Simulation summary

Compound & Space group & Functional & Result \\
\hline
Ba2TiSe5 & P21/c & r²SCAN+rVV10 & distance to the next valence band 0.00 eV \\
CaPu(BO$_{3}$)$_{2}$ & R$\bar{3}$ & r²SCAN & electron density of states mass 17 m_e; effective density of conduction states at 300 K 1.8e+21 per cm³; distance to the next conduction band of its spin 0.49 eV; distance to the conduction bottom of the other spin 1.00 eV; hole mass 9.7 m_e; hole density of states mass 14 m_e \\